Simulation summary

At the RPBE level, Be diffusion along the coincident-site Rh(111)/SiO2(0001) heterointerface (O-terminated α-quartz SiO2) (matched at 13:4 surface cells, rotated by 13.9°, SiO2 strained by -1.5% and -1.5%) (remark: the same calculation in r2SCAN missed its lab check; an idealized interface) shows a Be interstitial/interstitialcy migration energy, [-101] direction of 1.27 eV and a Be interstitial/interstitialcy migration energy, [1-21] direction of 1.27 eV.